First-principles data

| crystal | space group | theory | remark | energy of mixing from ZrCuAl and ZrPdAl in the Imma structure [meV/atom] |
|---|---|---|---|---|
| Zr4CuPd3Al4 | P2/m | optB88-vdW | doubtful: it includes the strain energy of another functional's geometry | 2.475 |